* Zr₂Nb in P4/nmm, neutral Zr antisite on the Nb site, supercell of 24 atoms: GGA-PBEsol mean density of states in a window of roughly ±0.4 eV centred on EF 1.465 states/eV per atom
* C11b Cr₂Al in I4/mmm, Be replacing Cr, 1 of 18 replaced: HSE mean density of states in a window of roughly ±0.4 eV centred on EF 0.424 states/eV per atom
* V₂AlN in P6₃/mmc, neutral vanadium vacancy, supercell of 32 atoms: GGA-PBEsol mean density of states in a window of roughly ±0.4 eV centred on EF 0.623 states/eV per atom
* La₅Cu₂Bi in I4/mcm: BEEF-vdW mean density of states in a window of roughly ±0.4 eV centred on EF 1.335 states/eV per atom
* Hf₂CoAl₈ in Cmmm, Pb replacing Al (site 1 of 3), 1 of 24 replaced: r²SCAN mean density of states in a window of roughly ±0.4 eV centred on EF 0.353 states/eV per atom
* Sc2GeSe in R-3m, neutral B interstitial, 28-atom cell: HSEsol mean density of states in a window of roughly ±0.4 eV centred on EF 0.174 states/eV per atom
* RhPt₃Zn₄ in P4/mmm: r²SCAN mean density of states in a window of roughly ±0.4 eV centred on EF 0.237 states/eV per atom
* CaGa₄ in P1̄, neutral Ga vacancy (site 2 of 2), supercell of 25 atoms: MS-PBEl mean density of states in a window of roughly ±0.4 eV centred on EF 0.311 states/eV per atom
* YSc2AlC in P4/mmm, Zr substituting for Y, 1 in 8: r²SCAN (remark: doubtful: the average over energy may be far from the value at the Fermi level itself, and can even change the other way) mean density of states in a window of roughly ±0.4 eV centred on EF 0.265 states/eV per atom
* Nb₃VGa₂C₂ in P3m1, Ge replacing Ga (next to 6 Ga, 3 Nb and 3 V), 1 of 8 replaced: GGA-PBEsol mean density of states in a window of roughly ±0.4 eV centred on EF 0.460 states/eV per atom
* PtAl₃ in Cmcm, neutral Al vacancy (3-fold site), supercell of 32 atoms: HSE12 mean density of states in a window of roughly ±0.4 eV centred on EF 0.257 states/eV per atom
* Sc₂Ti₂N₃ in P1̄: HSE12 mean density of states in a window of roughly ±0.4 eV centred on EF 0.261 states/eV per atom
* La₆Sb₃As₂Te in C2/m: HISS mean density of states in a window of roughly ±0.4 eV centred on EF 0.196 states/eV per atom
* EuGaGe in P6₃/mmc, neutral Ga vacancy, supercell of 36 atoms: r²SCAN (remark: doubtful) mean density of states in a window of roughly ±0.4 eV centred on EF 1.926 states/eV per atom
* Ti₂Se₃ in R3̄: r²SCAN mean density of states in a window of roughly ±0.4 eV centred on EF 0.652 states/eV per atom
* HfZrBi in Pnma: BLYP mean density of states in a window of roughly ±0.4 eV centred on EF 0.797 states/eV per atom
* Sc₅IrZn₄ in P4/mmm: r²SCAN mean density of states in a window of roughly ±0.4 eV centred on EF 0.643 states/eV per atom
* Hf₂Ta₃VC₆ in P3m1, neutral Ta vacancy (site 2 of 3), supercell of 48 atoms: WC mean density of states in a window of roughly ±0.4 eV centred on EF 0.288 states/eV per atom
* Pt₂Te₃ in R3̄m, Ga replacing Pt (next to 6 Te), dopant: Ga, 25%: HSE mean density of states in a window of roughly ±0.4 eV centred on EF 0.357 states/eV per atom
* HfTiSi₄ in Pmma: optB88-vdW mean density of states in a window of roughly ±0.4 eV centred on EF 0.272 states/eV per atom
* B2 TiCo in Pm-3m, Pd substituting for Ti, 1 in 16: DFT-LDA mean density of states in a window of roughly ±0.4 eV centred on EF 1.186 states/eV per atom, spin polarization near EF 4.14 %, total spin magnetic moment of the cell 3.534 Bohr magnetons, maximum atom-resolved spin moment 0.379 Bohr magnetons
* Pt₆Ag₅ in C2/m: GGA-PBEsol mean density of states in a window of roughly ±0.4 eV centred on EF 0.654 states/eV per atom
* CaRh₂Ge₂ in P4/nmm, neutral Rh vacancy (5-fold site), supercell of 30 atoms: HSE mean density of states in a window of roughly ±0.4 eV centred on EF 0.333 states/eV per atom
* Ag₉Ga₂Sn₁₆ in Cm, distant dopant pair: r2SCAN+SOC mean density of states in a window of roughly ±0.4 eV centred on EF 0.377 states/eV per atom